Compound	System	Theory	Remark	Result
the reaction RuOF4* + H* → RuOF3* + HF* on Ru(0001) precovered with 11.8 H per nm²	1.02 nm² cell	harmonic transition-state theory on r2SCAN+rVV10//rev-vdW-DF2	the same calculation in rev-vdW-DF2 missed its lab check on clean surfaces' barriers; the barrier may be too low, as DFT didn't follow the whole path; DFT didn't follow the whole path; may be too fast, as any rise to the separated fragments isn't counted	log10 of the forward rate constant in s⁻¹ (200 °C, per site at unit coverages) 3.0; log10 of the forward rate constant in s⁻¹ (300 °C, per site at unit coverages) 4.9; log10 of the forward rate constant in s⁻¹ (400 °C, per site at unit coverages) 6.3
fragmentation of adsorbed CH3N(CH3)CH2CH2NCH into CH3N(CH3)CH2CH2N and CH adspecies on Al-terminated Ni2Al3(10-11)	-	harmonic transition-state theory on rev-vdW-DF2	this method missed its lab check on barriers	log10 of the forward rate constant in s⁻¹ (200 °C) 0.1; log10 of the forward rate constant in s⁻¹ (300 °C) 2.4; log10 of the forward rate constant in s⁻¹ (400 °C) 4.1; log10 of the backward rate constant in s⁻¹ (300 °C, per site at unit coverages) -10.8
reaction Rh(EtCp)(chd)* → Rh(EtCp)* + chd* on Rh(111) precovered with 5.7 NH per nm²	1.57 nm² cell, chd: 1,3-cyclohexadiene	harmonic transition-state theory on r2SCAN+rVV10//rev-vdW-DF2	the same calculation in rev-vdW-DF2 missed its lab check on clean surfaces' barriers; the path may rise further; a lower path may have been missed; only an estimate, as no saddle converged; the slab's lower magnetic state isn't used; may be too fast, as any rise to the separated fragments isn't counted	log10 of the forward rate constant in s⁻¹ (200 °C) -4.2; log10 of the forward rate constant in s⁻¹ (300 °C) -1.2; log10 of the forward rate constant in s⁻¹ (400 °C) 0.9; log10 of the reaction probability per collision from the gas (300 °C, if the layer doesn't block it) -8.7
reaction Si3H8* → SiH3SiH2* + SiH3* on Ni-terminated δ-Ni2Si(100) (axes b < a < c) precovered with 5.7 Cl per nm²	slab cell with a surface area of 1.05 nm²	harmonic transition-state theory on RPBE//rev-vdW-DF2	an adsorbed state may be short-lived; it may split as it lands; only an estimate, as no saddle converged	log10 of the forward rate constant in s⁻¹ (200 °C) -1.7; log10 of the forward rate constant in s⁻¹ (300 °C) 0.7; log10 of the forward rate constant in s⁻¹ (400 °C) 2.4